[r2SCAN] HfTi2FeOs2Al6 (space group Imm2): average distance from Fe to its 14 nearest neighbors = 2.830 Å